First-principles data

At the LAK on r2SCAN geometries level, an O atom (bonded to 2 In and 2 Zn at 2.07 to 2.17 Å) in amorphous In-Zn oxide (In:Zn = 1:2) (defect-free, quenched sample 7) (remark: such values missed their lab check; a learned potential made the glass) shows a ¹⁷O QCC (C_Q) of 2.35 MHz.

At the ωB97M-V//ωB97X-D3(BJ) level, the gas-phase dissociative ionization e⁻ + As(NEtMe)2(OH) → As(NEtMe)2⁺ + OH + 2 e⁻ (remark: not checked against measurements) shows a thermochemical reaction threshold ΔE(0 K) of 9.38 eV.

According to r2SCAN on HSE06 geometries, a substitutional bismuth dopant in elemental silicon (charge 0, spin 1/2, about Td symmetry, nucleus: Si with 4 Si at 2.36 Å, 6.8 Å from the atom with the most spin, mean of 4 alike) (remark: the cell is far too small for this state) has an integrated spin magnetization in the atom's Voronoi volume of 0.002 electrons.

According to r2SCAN, an O atom (bonded to 1 In, 1 Ga and 1 Zn; 3.54 Å from the defect) at an O vacancy (charge +2; the missing O was bonded to 2 Ga and 1 Zn; nearest metals Zn at 2.1 Å, Ga at 2.3 Å, Ga at 2.9 Å, Ga at 3.0 Å and Zn at 3.7 Å) in a-InGaZnO (In:Ga:Zn = 1:2:1) (remark: such values missed their lab check; a learned potential made the glass) has a ¹⁷O QCC (C_Q) of 5.35 MHz and an EFG tensor asymmetry of 0.55.

At the HSE06 level, substitutional cobalt on the indium site in bixbyite diindium trioxide in Ia-3 (charge -1, spin 3/2, on the In site with 6 O at a mean 2.19 Å, about C2 symmetry, nucleus: Co with 6 O at 2.09 to 2.24 Å, part of the defect and with the most spin) (remark: not checked against measurements) shows a ⁵⁹Co nuclear quadrupole coupling constant of 66.0 MHz and an asymmetry parameter of the electric-field-gradient (EFG) tensor of 0.86.

According to r2SCAN, an O atom (bonded to 2 In and 2 Zn; 3.37 Å from the defect) at interstitial H (charge +1; as a hydroxyl; nearest metals In at 2.6 Å, Zn at 2.7 Å, In at 2.7 Å, Ga at 2.7 Å and In at 3.0 Å) in a-InGaZnO (In:Ga:Zn = 2:1:2) (remark: not checked against measurements; a learned potential made the glass; without the cell's charged background, about 0.2 eV higher per unit of positive charge; with the core hole its sign may differ) has an O 1s binding energy shift without final-state effects, relative to the O average in the defect-free film of 0.31 eV and an initial-state oxygen 1s core-electron binding energy minus that of the same atom without the defect of 0.27 eV.

At the RPBE//rev-vdW-DF2 level, the reaction Ru(MeCp)2* → Ru(MeCp)* + (MeCp)* on Ru(0001) precovered with 7.5 NH per nm² (slab cell with a surface area of 1.59 nm²) (remark: the layer has a lower arrangement that the search missed; DFT didn't follow the whole path) shows an ETS − E(gas-phase reactant) of 3.38 eV.

At the PBEsol level, site-exchange disorder in platinum dialuminide in Fm-3m (degree of long-range order η = 0.00, 1 for perfect order, 0 for a random alloy) (remark: the lattice partly rebuilt itself on relaxing; a cell changed shape, which a film might not allow) shows an rms displacement u_rms of atoms from their lattice sites of 1.42 Å and a largest principal strain against the equal-volume perfect lattice in any cell, good to 2 points of 9.0 %.

At the HISS level, interstitial-type In defect near the boundary of non-crystalline Al2O3 on non-crystalline InGa3Zn2O8 (2.8 Å into the amorphous InGa3Zn2O8 from interface 1, bonded to 6 O at charge +3, bonded to 1 Ga + 3 O at charge +1, Fermi level at the VBM of amorphous InGa3Zn2O8, against tetragonal In) (remark: one site in one model; a hybrid's energy for a metal is a doubtful reference; not checked against measurements) shows a formation energy (q = +2) of -4.97 eV and a formation energy (q = +1) of -1.84 eV.

According to G0W0@ωB97X-D3(BJ)//ωB97X-D3(BJ), gaseous MgCl(OSiMe3) (name: chloro(trimethylsiloxo)magnesium) (remark: not checked against measurements) has a negative of the energy of occupied level 2 relative to vacuum, counted from the highest, degenerate levels grouped of 11.7 eV, a negative of the energy of occupied level 3 relative to vacuum, counted from the highest, degenerate levels grouped of 12.0 eV, a negative of the energy of occupied level 4 relative to vacuum, counted from the highest, degenerate levels grouped of 12.6 eV, a negative of the energy of occupied level 5 relative to vacuum, counted from the highest, degenerate levels grouped of 13.0 eV, a negative of the energy of occupied level 6 relative to vacuum, counted from the highest, degenerate levels grouped of 13.4 eV and a negative of the energy of occupied level 7 relative to vacuum, counted from the highest, degenerate levels grouped of 13.8 eV.

At the r2SCAN+rVV10//rev-vdW-DF2 level, CH3N(CH3)CH2CH(ads) → CH3N(CH3)CHCH(ads) + H(ads) on CoSi2(110) with mixed Co/Si termination (remark: not checked against measurements) shows a reaction energy for separately adsorbed reactants and products of 0.12 eV.

At the ωB97M-V//r2SCAN+rVV10 level, the reaction Ga(C2H5)* + 2 F* → Ga vacancy + GaF2(C2H5)(g) at a top Ga atom (originally bonded to 6 F) on hexacoordinate site on the (01-12) face of GaF3 (2.01 nm² slab cell) (remark: not checked against measurements; a state may be metastable) shows a ΔE_des of the etch product of 4.22 eV.